DFT results

We ran GGA-PBEsol on monoclinic LaScNb2O8 (space group Cm) and found that its mean bond length at the Nb site for 6-fold coordination is 1.993 Å.
When monoclinic NbMoAs2 (space group P2_1/m) is calculated with GGA-PBE, the mean bond length at the Nb site for 6-fold coordination is 2.675 Å.